First-principles data

| crystal | symmetry | system | theory | remark | result |
|---|---|---|---|---|---|
| WGeSi | - | (110) film, about 14 Å thick, with Ti for the outermost Ge | PBE | - | net magnetic moment μ 0.1 Bohr magnetons per atom |
| FeAlF5(100) | Immm, orthorhombic | 3.6 Å thin film | PBE | - | avg. NN distance r_NN 1.803 angstrom; slab thickness between the outermost nuclei 2.351 angstrom; minimum atomic pair distance r_min 1.689 angstrom |
| Zn5S4Te(100) | I-4m2, tetragonal | 3.9 Å thin film | LDA | doubtful: the cells may differ in a second way, such as a distortion that only some of them made, so their differences needn't come from the stated change | E_vac − E_VBM 5.1 eV |
| MgZn4S5 | R3m | - | PBE | - | hole effective mass (harmonic mean over directions) 0.477 m0; G_VRH 28.98 GPa; polycrystalline Young's modulus (Hill) 75.87 GPa; C11 108.4 GPa; C12 49.93 GPa |